The (010) facet of anticotunnite lithium oxide (9.3 Å film) was studied in LDA (remark: doubtful: it includes the strain energy of another functional's geometry), where its surface energy equals 0.99 J/m².

Within PBEsol, the (010) facet of PtSc2Sn [P21/m] (4.4 Å film) is found to have a surface energy of 1.36 J/m².

The (100) surface of WMoC2 [Imm2] (5.8 Å film) was studied in PET-MAD-S 1.6 (machine-learned potential), where its surface energy equals 3.70 J/m².

The (10-10) facet of Au5Ta [P-62m] (17.1 Å film) was studied in optB88-vdW (remark: doubtful: it includes the strain energy of another functional's geometry), where its surface energy equals 1.60 J/m².

Within HSE06, the (0001) facet of AsFe3 [P63/mmc] (8.4 Å film) (remark: doubtful: it includes the strain energy of another functional's geometry) is found to have a surface energy of 1.13 J/m².

The (10-11) surface of Au3In3Sn [R-3] (13.1 Å film) was studied in r2SCAN+SOC (remark: doubtful: it includes the strain energy of another functional's geometry), where its surface energy equals 0.49 J/m².

The (101) surface of ZrNi2Ge3 [I4/mmm] (7.7 Å film) was studied in r2SCAN, where its surface energy equals 1.64 J/m².

The (100) facet of La2SbTe3 [P4/nmm] (6.6 Å film) was studied in MACE-MPA-0 (machine-learned potential), where its surface energy equals 0.73 J/m².